Simulation summary

Within DSH, a neutral vacant strontium site in SrAgVO4 (space group P21/m) (28-atom cell) is found to have a calculated max. energy gap near EF of 2.595 eV, a calculated energy of the lowest unoccupied state relative to the highest occupied state of 2.270 eV, a net spin magnetisation per cell of 0.000 μ_B and a maximum site-projected spin moment of 0.583 μ_B.
MgLaNi2As2(10-10) (space group P-3m1) (10.7 Å film) was studied in r²SCAN+rVV10, where its work function φ equals 4.56 eV.
A sheet of W2Mo3S5Se5 (space group Cm) (2 layers) was studied in r²SCAN+rVV10, where its cleavage energy equals 0.38 J/m2.
Within HSE03, YCuPb(10-10) (space group P63mc) (7.9 Å film) (remark: doubtful: it includes the strain energy of another functional's geometry) is found to have a surface energy γ of 1.32 J/m2.
Ta4Ir(100) (space group I4/m) (10.7 Å film) was studied in vdW-DF2, where its calculated bandgap energy equals 0.00 eV.
SrCaGe(100) (space group P4/nmm) (17.1 Å film) was studied in TASK, where its calculated minimum vertical band gap equals 1.260 eV.
A two-dimensional (2D) nanosheet of Ti2Te2P (space group R-3m) (2 layers) was studied in r²SCAN+D3(BJ), where its D(E) averaged from about 0.2 eV below to about 0.2 eV above EF equals 0.392 states/eV per atom.
Within GGA-PBEsol, the (010) surface of MnCoGe (space group Pnma) (7.4 Å film) is found to have a D(E) averaged from about 0.2 eV below to about 0.2 eV above EF of 0.676 states/eV per atom, an electron spin polarization in an energy window around EF of -23.81 % and a maximum site-projected spin moment of 3.370 μ_B.
AgAu3Sb4Te4 (space group Cm) was studied in r²SCAN, where its D(E) averaged from about 0.4 eV below to about 0.4 eV above EF equals 0.255 states/eV per atom, its largest normal-mode wavenumber at the simulation cell's Brillouin-zone center equals 179.3 cm-1 and its E_mix (ref. AgSbTe and AuSbTe, both C2/m) equals 6.520 meV/atom.
Within PET-MAD-S 1.6 (machine-learned potential), the (110) surface of Y4AuAl3 (space group P4/mmm) (5.0 Å film) is found to have a surface energy γ of 1.15 J/m2.
GaTaO4(100) (space group I41md) (9.8 Å film) was studied in HSE, where its mean nearest-neighbour distance equals 1.905 Å, its geometric slab thickness excluding atomic radii equals 9.112 Å and its smallest interatomic separation equals 1.824 Å.
The (110) surface of TiAu2Al (space group P4/mmm) (6.5 Å film) was studied in r²SCAN (remark: doubtful), where its D(E) averaged from about 0.2 eV below to about 0.2 eV above EF equals 0.625 states/eV per atom and its electron spin polarization in an energy window around EF equals 33.34 %.